Ho₂Pt in Pnma, orthorhombic
functional: r2SCAN meta-GGA
mean Bader effective charge QB of Ho: 1.37 e
mean Bader effective charge QB of Pt: -2.74 e

Zn₂FeSbO₆ in R3, rhombohedral
functional: r²SCAN+U
site-averaged Fe spin moment (incl. induced contributions): 5 μ_B